DFT results

At the HSE06 level, beta-GeS2 [P21/c] shows a calculated band gap of 3.47 eV. Experimentally, GeS2 (phase not stated) has a band gap of 3.4 eV.